Computed values

A W atom (bonded to 1 H at 1.84 Å and 11 W at 2.67 to 3.19 Å; bonded to the added H; 3.2 Å into the electrode from the electrode's outer plane that the polarization points away from) at interstitial H (3.1 Å into the electrode from the electrode's outer plane that the polarization points away from) in a stack of orthorhombic Hf0.5Zr0.5O2 film between (001)-oriented tungsten electrodes, with 6.0 extra oxygen atoms per square nanometer was studied in PBEsol ΔSCF on r2SCAN geometries (remark: atoms' shifts narrowly missed their lab check; one small model of the interface; the stack has a lower, rebuilt form), where its E_B(W 4f, with defect) − E_B(W 4f, same atom without defect) equals 0.05 eV, its W 4f chemical shift due to initial-state effects, relative to the same atom in the defect-free system equals 0.07 eV and its final-state relaxation contribution to the W 4f BE shift vs. the same atom with no defect equals -0.02 eV.

A W atom (bonded to 5 Se at 2.48 to 2.53 Å and 1 W at 3.14 Å; 2.6 Å from the defect's centre; 3.1 Å into the monolayer WSe2 from the other interface) at a Se vacancy (charge -2; 1.6 Å into the monolayer WSe2 from the interface) in a stack of amorphous HfO2 on monolayer WSe2 was studied in r2SCAN ΔSCF on HSE06+D3(BJ) geometries (remark: atoms' shifts narrowly missed their lab check; one small model of the interface), where its W 4f CLS referenced to the mean line inside the monolayer WSe2 without the defect equals -1.32 eV.

A W atom (bonded to 2 O at 1.96 to 2.19 Å and 8 W at 2.71 to 3.31 Å; bonded to the added O; in the electrode's outer plane) at interstitial O (1.3 Å outside the electrode's outer plane) in a stack of W(110)/m-HfO2(010)/W(110) MIM structure with 5.6 added oxygen atoms per nm² was studied in PBEsol ΔSCF on r2SCAN geometries (remark: atoms' shifts narrowly missed their lab check; one small model of the interface), where its E_B(W 4f, with defect) − E_B(W 4f, same atom without defect) equals 0.35 eV, its W 4f chemical shift due to initial-state effects, relative to the same atom in the defect-free system equals 0.35 eV and its final-state relaxation contribution to the W 4f BE shift vs. the same atom with no defect equals 0.00 eV.

Within LAK ΔSCF on r2SCAN geometries, a W atom (bonded to 1 O at 2.03 Å, 8 W at 2.58 to 3.26 Å and 1 Al at 3.22 Å; 2.1 Å from the defect's centre; in the electrode's outer plane) at an O vacancy (1.4 Å outside the electrode's outer plane) in a stack of W(110)/a-Al2O3/W(110) MIM structure with 6.2 added oxygen atoms per nm² (remark: atoms' shifts narrowly missed their lab check; one small model of the interface; the stack has a lower, rebuilt form) is found to have an E_B(W 4f, with defect) − E_B(W 4f, same atom without defect) of -0.35 eV.